First-principles data

Calculations on Sr3Ca2Pt2 (C2/c, No. 15) with r2SCAN yield an average volume per atom of 33.0 Å3/atom.
With r2SCAN, we obtain for HfNb2Mo3 (P4/mmm, No. 123) a density of states at the Fermi level with spin-orbit coupling of 0.98 per eV per atom.
With r²SCAN + spin-orbit coupling, we obtain for KLaCr2O8 (P21/c) a spin splitting of the valence band of 0.00 meV, a VB spin-splitting coefficient α of 0.00 eV Å, a conduction-electron spin splitting of 0.00 meV and a conduction band spin splitting parameter α_c of 0.00 eV Å.
Calculations on (C6H8N4)I2 (C2/m, No. 12) with r²SCAN+rVV10 yield an effective hole mass parallel to b of 6.6 m_e, an effective hole mass 16° away from the [101] direction of 8.5 m_e and a hole mass 20° off the c-axis of 13 m_e.
With r2SCAN, we obtain for Y3Os8B6 (Fmmm, No. 69) a CIELAB lightness L* of 77, a CIE a* of 4, a b* of 10 and a CIELAB chroma C* of 11.
Calculations on CsNaV2Br8 (R-3, No. 148) with HSE06 yield a calculated VBM–CBM gap of 3.18 eV.
With r²SCAN+rVV10, we obtain for Y3In2Te6 (C2/m, No. 12) a mean Bader charge on yttrium atoms of 1.82 e, a mean Bader charge on indium atoms of 0.67 e and a mean Bader charge on tellurium atoms of -1.14 e.
With r2SCAN, we obtain for CaNbF6 (C2, No. 5) a depth of the other spin channel's band edge below the valence band maximum of 5.50 eV and an opposite-spin conduction band edge above the CBM of 0.45 eV.
With r2SCAN, we obtain for BaPdCu (P-6m2, No. 187) a ħω_p of 4.19 eV, an RMS Fermi velocity of 6.81 ×10⁵ m/s, an electrical resistivity times electron MFP of 19.3 ×10⁻¹⁶ Ω m², a minimum plasma frequency of 2.91 eV, a maximum Drude plasma frequency of 4.70 eV and a product of bulk resistivity and mean free path (ρ_0λ) along the optimal axis of 15.0 ×10⁻¹⁶ Ω m².
Calculations on Fr2Be3S4 (Ibam, No. 72) with r2SCAN yield a splitting of the top two valence bands of 0.00 eV.
With r2SCAN, we obtain for wolframite-type MgWO4 (P2/c) a second-order elastic constant C44 of 76.7 GPa, a second-order elastic constant C55 of 92.9 GPa, a second-order elastic constant C66 of 43.8 GPa, a second-order elastic constant C15 of 11.2 GPa, a second-order elastic constant C25 of -4.3 GPa and a second-order elastic constant C35 of 25.1 GPa.
With r2SCAN, we obtain for YNiIO6 (P312, No. 149) an absolute value of the spin moment μ_S at the Ni site (SOC included) of 1.65 μB.
Calculations on La4InSb2 (I-42d, No. 122) with r²SCAN+rVV10 yield a size of the In NMR quadrupolar coupling C_Q of 3.36 MHz, a highest zero-field quadrupole resonance frequency of the In nuclei of 0.561 MHz, a principal component of the electric field gradient at the antimony site of 7.12 ×10²¹ V/m², an electric field gradient asymmetry η at the antimony nucleus of 0.37, a size of the Sb NMR quadrupolar coupling C_Q of 93.5 MHz and a highest zero-field quadrupole resonance frequency of the Sb nuclei of 27.3 MHz.
Calculations on BaBi3 (C2/m) with r²SCAN+rVV10 yield a Bi–Bi nearest-neighbor distance of 3.01 Å and a Ba–Bi nearest-neighbor distance of 3.55 Å.
With r2SCAN, we obtain for NiCuZn (C2/c, No. 15) a second-order elastic constant C44 of 52.2 GPa, a second-order elastic constant C55 of 51.0 GPa, a second-order elastic constant C66 of 72.5 GPa, a second-order elastic constant C15 of 30.5 GPa, a second-order elastic constant C25 of -33.0 GPa and a second-order elastic constant C35 of 0.0 GPa.
With r²SCAN+rVV10, we obtain for CuBr3 (P-1) a real relative permittivity (n² − k²) at 633 nm of -1.9 and an optical dielectric constant (imaginary part, 633 nm) of 7.9.
With r²SCAN+U+rVV10, we obtain for KSrMnCl6 (C2/c, No. 15) an effective hole mass 14° away from the [10−1] direction of 8.9 m_e.
Calculations on RhPt3Sb4 (P2/m, No. 10) with r2SCAN (remark: metallic, and in good metals electrons carry most of the heat) yield a K/μ of 3.61, a longitudinal wave velocity of 4.02 km/s, a transverse acoustic velocity of 1.81 km/s, a mean sound speed of 2.04 km/s, a Debye temperature of 222 K and a minimum lattice thermal conductivity of 0.57 W m⁻¹ K⁻¹.
With r²SCAN+U, we obtain for CoPdO4 (P21/c, No. 14) an E_f of -0.68 eV atom⁻¹.
Calculations on Sr2Pt7 (R-3m, No. 166) with r2SCAN yield a real relative permittivity (n² − k²) at 633 nm of -10 and an optical dielectric constant (imaginary part, 633 nm) of 23.
With r2SCAN, we obtain for ZrRuIr2 (P4/mmm) a CIELAB lightness L* of 79, a CIE a* of 3, a b* of 5 and a CIELAB chroma C* of 6.
Calculations on KGaI4 (P21/c) with HSE06 yield a calculated VBM–CBM gap of 3.54 eV.
With r²SCAN + spin-orbit coupling, we obtain for Zr2CrAl3 (P63/mmc, No. 194) a MAE density of 0.45 MJ/m³, a magnetic anisotropy ΔE of 0.30 meV per magnetic atom, a μ₀H_a of 4.4 T, a hardness parameter κ of 2.89, a theoretical maximum energy product of 14 kJ/m³ and a net spin magnetization of 0.26 T.
Calculations on Mg2Pt3In (Cmmm, No. 65) with r2SCAN yield a principal component of the electric field gradient at the magnesium site of -0.83 ×10²¹ V/m², an electric field gradient asymmetry η at the magnesium nucleus of 0.10, a size of the Mg NMR quadrupolar coupling C_Q of 3.97 MHz, a highest zero-field quadrupole resonance frequency of the Mg nuclei of 1.19 MHz, a principal component of the electric field gradient at the indium site of 1.75 ×10²¹ V/m² and an electric field gradient asymmetry η at the indium nucleus of 0.83.